First-principles data

## permingeatite (Cu3SbSe4)
DFT (r2SCAN) results
phonon contribution to the Helmholtz free energy (T = 50 K): 24 meV/atom
phonon contribution to the Helmholtz free energy (T = 100 K): 18 meV/atom
phonon contribution to the Helmholtz free energy (T = 200 K): -6 meV/atom
phonon contribution to the Helmholtz free energy (T = 298 K): -42 meV/atom
phonon contribution to the Helmholtz free energy (T = 600 K): -195 meV/atom
phonon contribution to the Helmholtz free energy (T = 1000 K): -458 meV/atom